Computed values

With PET-OMat-S (machine-learned potential), we obtain for cubic Y3GaC (No. 221) a ΔHf of -0.52 eV atom⁻¹.
With r2SCAN+rVV10, we obtain for SrNiSi (P4/nmm) a ΔHf of -0.52 eV atom⁻¹.
With r2SCAN, we obtain for hexagonal Zr3Ir2In3 (No. 189) a ΔHf of -0.74 eV atom⁻¹.
Calculations on orthorhombic La3In2 (No. 71) with LAK (remark: doubtful: it includes the strain energy of another functional's geometry) yield a ΔHf of -0.54 eV atom⁻¹.
With PBEsol, we obtain for In3NAsSb (P3m1) a ΔHf of 0.17 eV atom⁻¹.
With SOGGA, we obtain for ZrHf2CN2 (Imm2) a ΔHf of -1.70 eV atom⁻¹.
With MS-B86bl, we obtain for tetragonal Ba2OTe (No. 129) a ΔHf of -2.24 eV atom⁻¹.
Calculations on Sr2IrGe (R3m) with SevenNet-0 (machine-learned potential) yield a ΔHf of -0.56 eV atom⁻¹.
With r2SCAN, we obtain for hexagonal LaIr (No. 194) a ΔHf of -0.80 eV atom⁻¹.
Calculations on LaIrCu (P-6m2) with HSE06 (remark: doubtful: it includes the strain energy of another functional's geometry) yield a ΔHf of -0.39 eV atom⁻¹.
With r2SCAN+rVV10, we obtain for HfPt2Si2 (I4/mmm) a ΔHf of -0.76 eV atom⁻¹.
With MS2, we obtain for tetragonal KNaCdTe2 (No. 119) a ΔHf of -0.79 eV atom⁻¹.
Calculations on monoclinic HfTa2TiN2 (No. 6) with PBEsol yield a ΔHf of -1.23 eV atom⁻¹.
With PET-OMAD-S (machine-learned potential), we obtain for rhombohedral Ge4Te3Se (No. 160) a ΔHf of -0.13 eV atom⁻¹.
Calculations on tetragonal Lu3GaAlN5 (No. 107) with MS-B86bl yield a ΔHf of -1.02 eV atom⁻¹.
With rVV10, we obtain for monoclinic Nb4Se3S5 (No. 8) a ΔHf of -1.01 eV atom⁻¹.
With SevenNet-0 (machine-learned potential), we obtain for Sc2InO (R-3m) (remark: doubtful: it relaxed to a cell whose proportions differ from the given one's by over 8%) a ΔHf of -1.65 eV atom⁻¹.
With r2SCAN, we obtain for MgPd2Ga (P4/mmm) a ΔHf of -0.70 eV atom⁻¹.
Calculations on tetragonal HfZr3Ga4Sb4 (No. 107) with r2SCAN+rVV10 yield a ΔHf of -0.49 eV atom⁻¹.
With SCAN+rVV10, we obtain for Hf3Te (Pm-3n) a ΔHf of -0.26 eV atom⁻¹.
With PBEsol, we obtain for tetragonal Sc2O2ClI (No. 99) a ΔHf of -2.82 eV atom⁻¹.
Calculations on monoclinic SnPb2SiO8 (No. 10) with SCAN (remark: doubtful: it includes the strain energy of another functional's geometry) yield a ΔHf of -1.53 eV atom⁻¹.
Calculations on RbTlS5 (Cm) with LDA yield a ΔHf of -0.51 eV atom⁻¹.
With PBEsol, we obtain for orthorhombic HfSiC2 (No. 31) a ΔHf of -0.25 eV atom⁻¹.